DFT results

crystal  case  method  remark  result
Ru on the Si site at the (114)[1-10] symmetric tilt grain boundary in C11b MoSi2  one solute atom per 0.81 nm²  DFT-PBEsol  not checked against measurements; the fracture surfaces are metastable  Δ(2γ_int) per solute atom in the Rice-Wang model, solute in the as-cleaved position (negative = embrittling) 1.96 eV
H at the coincidence interface of Ir(111) with β-Si3N4(0001)  one solute atom per 1.60 nm², matched at 25:3 surface cells, rotated by 30°, Si3N4 strained by 3.2% and 3.2%  DFT-PBEsol  the same calculation in r2SCAN missed its lab check; an idealized interface, with no sites tried inside the Si3N4; the fracture surfaces are metastable  solute-induced change in the work of separation per solute atom in the Rice-Wang model, solute on the Ir side after fracture (negative = embrittling) 0.43 eV
Ge at the Ir/TiN coincidence phase boundary with (111) planes facing each other and Ti-terminated TiN  one solute atom per 1.02 nm², matched at 16:13 surface cells, rotated by 13.9°, TiN strained by 0.8% and 0.8%  DFT-r2SCAN  this method missed its lab check; an idealized interface, with no sites tried inside the TiN; the conductor would break within itself first  solute-induced change in the work of separation per solute atom in the Rice-Wang model, solute on the TiN side after fracture (negative = embrittling) -1.03 eV; segregation-induced change in W_sep per unit area (solute staying on the TiN fracture surface) -0.16 J m⁻²
Pd segregated at the Σ5 (310)[001] symmetric tilt grain boundary in bcc Mo  one solute atom per 0.78 nm²  DFT-PBEsol  only its sign in r2SCAN was checked against measurements  change in ideal work of separation per segregant atom, Rice-Wang thermodynamic model, segregant at its most favourable site on either fracture surface (negative if embrittling) -1.08 eV
N at the Σ19 (331)[1-10] symmetric tilt grain boundary in fcc Cu  one solute atom per 1.11 nm²  RPBE  only its sign in r2SCAN was checked against measurements  Δ(2γ_int) per solute atom in the Rice-Wang model, solute in the as-cleaved position (negative = embrittling) -0.39 eV
V solute atom at the [0001]-tilt Σ7 (21-30) symmetric GB in hexagonal close-packed Ru  one solute atom per 0.61 nm²  DFT-PBEsol  only its sign in r2SCAN was checked against measurements; the host has moments that may be an artifact  change in ideal work of separation per segregant atom, Rice-Wang thermodynamic model, segregant at its most favourable site on either fracture surface (negative if embrittling) -0.12 eV
Zn substituting on the Cu site at the (211) twin interface in the θ phase CuAl2  one solute atom per 0.74 nm²  DFT-PBEsol  not checked against measurements  change in ideal work of separation per segregant atom, Rice-Wang thermodynamic model, segregant at its most favourable site on either fracture surface (negative if embrittling) -0.29 eV
interfacial C in the Ir(111)/SiO2(0001) coincidence interface (crystalline SiO2, α-quartz structure, O-terminated)  one solute atom per 0.83 nm², matched at 13:4 surface cells, rotated by 13.9°, SiO2 strained by -0.4% and -0.4%  DFT-r2SCAN  this method missed its lab check; an idealized interface, with no sites tried inside the SiO2; the partner has distorted; may depend strongly on the coverage; the fracture surfaces are metastable; the bare oxygen-rich face may have a lower form  solute-induced change in the work of separation per solute atom in the Rice-Wang model, solute on the Ir side after fracture (negative = embrittling) 0.45 eV; change in the Griffith work of interfacial separation due to the solute (solute on the Ir fracture surface) 0.09 J m⁻²